Calculated properties

When a free-standing (100) film of 8 cation layers cut from anatase (I41/amd) TiO2 (2×1 cell, with 10 H2O taken up on each face per 72 Å² cell) is calculated with r²SCAN+rVV10 (remark: not checked against measurements), the in-plane surface stress τ in the direction of the 7.55 Å cell vector (positive in tension) is 0.86 N/m, the in-plane surface stress normal to the 7.55 Å lattice vector (positive = tensile) is 0.88 N/m and the magnitude of the surface shear stress along the 7.55 Å cell edge is 0.10 N/m.